{"formula": "NaC9H7O7", "sg": "P-1", "case": "-1.5% uniaxial strain along [001], other dimensions held", "xc": "TASK", "computed bandgap energy [eV]": 3.94}
{"formula": "Mn4PtPdNi2", "sg": "Cmmm", "case": "at 10 GPa", "xc": "DFT (r2SCAN)", "density of states within about 0.2 eV of the Fermi energy [states/eV per atom]": 0.504, "spin polarization P close to the Fermi level [%]": -3.16, "largest local spin magnetic moment μ_spin [Bohr magnetons]": 3.589}
{"formula": "RuNiCu", "sg": "Imm2", "case": "at 5 GPa", "xc": "DFT (PBEsol)", "V/N [Å^3/atom]": 11.6}
{"formula": "ZnAg2C2O6", "sg": "P-3", "xc": "DFT (LDA)", "computed direct gap E_g,dir [eV]": 2.281}
{"formula": "Sn2PtS6", "sg": "C2/m", "case": "at 6 GPa", "xc": "rVV10", "electron effective mass m* [m0]": 0.42}
{"formula": "Rh2O3(II)-type In2O3", "xc": "DFT (r2SCAN)", "electron effective mass m* [m0]": 0.17, "measured": "In2O3 (cubic, Ia-3): electron mass 0.3 m_e"}
{"formula": "La4Ni6Pt2SiGe7", "sg": "I-42m", "xc": "DFT (PBEsol)", "bulk modulus [GPa]": 131}
{"formula": "Ti3Nb3Ge4", "sg": "Amm2", "case": "+2% biaxial strain in the (001) plane, other dimensions held", "xc": "BEEF-vdW", "density of states within about 0.2 eV of the Fermi energy [states/eV per atom]": 0.438, "strain energy [meV per atom]": 13.13, "mean in-plane stress (negative in compression) [GPa]": 6.259}
{"formula": "SeO2", "sg": "Pmc21", "case": "+1.5% biaxial strain in the (100) plane, other dimensions held", "xc": "PBE0", "computed bandgap energy [eV]": 5.93}
{"formula": "In4CaBi2", "sg": "C2/m", "case": "on the lattice of Li4CaBi2", "xc": "DFT (PBEsol)", "density of states within about 0.2 eV of the Fermi energy [states/eV per atom]": 0.598}
{"formula": "Hf3ZrBi2P2", "sg": "P3m1", "xc": "PET-OMat-S (machine-learned potential)", "lowest optical phonon frequency at Γ (imaginary shown as negative) [cm⁻¹]": 62.13}
{"formula": "Rn", "sg": "Fm-3m", "case": "started as R-3m", "xc": "HSE06+D3", "computed bandgap energy [eV]": 6.07}
{"formula": "Y2Si2Se7", "sg": "C2/m", "xc": "DFT (r2SCAN)", "electron effective mass m* [m0]": 0.33}
{"formula": "SrLuCuS2Se", "sg": "Cmcm", "xc": "PET-OMat-S (machine-learned potential)", "V/N [Å^3/atom]": 22.6}
{"formula": "Ba2SrS3", "sg": "P-3m1", "xc": "DFT (r2SCAN)", "E_form [eV per atom]": -2.43}
{"formula": "Na2LiAsSe4", "sg": "I-4", "xc": "PET-OMat-S (machine-learned potential)", "lowest optical phonon frequency at Γ (imaginary shown as negative) [cm⁻¹]": 31.82}
{"formula": "Mn4Fe2GaSn", "sg": "Pmmm", "xc": "DFT (r2SCAN)", "remark": "doubtful: it includes the strain energy of another functional's geometry", "E_form [eV per atom]": 0.09}
{"formula": "Ag3CrF7", "sg": "Cm", "case": "on the lattice of Ag3TiF7", "xc": "hybrid DFT (HSE06)", "magnetization M [μ_B/atom]": 0.18}
{"formula": "W3SnSe8", "sg": "P-6m2", "xc": "DFT (LDA)", "density of states within about 0.4 eV of the Fermi energy [states/eV per atom]": 0.192}
{"formula": "LaFe2Ga", "sg": "P63/mmc", "xc": "LAK", "magnetization M [μ_B/atom]": 1.16}
{"formula": "WTi2Se6", "sg": "P-31m", "xc": "DFT (r2SCAN)", "magnetization M [μ_B/atom]": 0.22}
{"formula": "TeCl4", "sg": "I41/amd", "xc": "PBEsol+D3(BJ)", "remark": "doubtful", "hole effective mass (harmonic mean over directions) [m0]": 2.330}
{"formula": "MnP-type VS", "xc": "DFT (r2SCAN)", "E_form [eV per atom]": -1.04, "measured": "VS (phase not stated): formation enthalpy -188 kJ/mol (298 K)"}
{"formula": "In4Al3P4As3", "sg": "R3m", "case": "on the lattice of In4Al3P4Sb3", "xc": "hybrid DFT (HSE06)", "computed direct gap E_g,dir [eV]": 0.918}
{"formula": "LaIrPd", "sg": "Imma", "case": "+1.5% biaxial strain in the (001) plane", "xc": "DFT (r2SCAN)", "unit-cell edge length a [Å]": 5.519, "b lattice parameter [Å]": 5.555, "unit-cell parameter c [Å]": 7.638, "crystal density [g cm⁻³]": 12.41, "mean nearest-neighbour distance [Å]": 2.873, "shortest La nearest-neighbour distance [Å]": 3.150}
{"formula": "Cs2KSnOF5", "sg": "I4mm", "case": "-1.6% uniaxial strain along [110]", "xc": "DFT (PBEsol)", "strain energy [meV per atom]": 1.096, "uniaxial stress (+ tensile, − compressive) [GPa]": -1.096}
{"formula": "CdMg2ZnS4", "sg": "P3m1", "xc": "DFT (r2SCAN)", "V/N [Å^3/atom]": 22.5}
{"formula": "LaZrAgN", "sg": "Cmcm", "xc": "PET-MAD-S 1.6 (machine-learned potential)", "V/N [Å^3/atom]": 19.8}
{"formula": "MoCo7", "sg": "Pmmm", "xc": "SevenNet-0 (machine-learned potential)", "remark": "without LO-TO splitting", "maximum zone-center phonon frequency (no LO-TO splitting) [cm⁻¹]": 290}
{"formula": "InGa3BP5", "sg": "R3m", "case": "-2.25% biaxial strain in the (11-20) plane", "xc": "hybrid DFT (HSE06)", "remark": "doubtful: the cell may not be fully relaxed", "V/N [Å^3/atom]": 19.0}
{"formula": "MnVSe3", "sg": "P21/m", "case": "+2.25% biaxial strain in the (001) plane", "xc": "optB86b-vdW", "density of states within about 0.2 eV of the Fermi energy [states/eV per atom]": 0.663, "largest local spin magnetic moment μ_spin [Bohr magnetons]": 3.388}
{"formula": "SrMoO4", "sg": "C2/c", "case": "on the lattice of HgMoO4", "xc": "DFT (r2SCAN)", "mean nearest-neighbour distance [Å]": 1.877, "average of the 2 shortest interatomic distances from the Sr site [Å]": 2.357}